{"formula": "WMo3N4", "sg": "C2/m", "case": "(001) plane strained biaxially by -0.75%", "xc": "PET-OMAD-S (machine-learned potential)", "elastic strain energy [meV atom⁻¹]": 2.339, "mean in-plane stress (negative in compression) [GPa]": -5.241}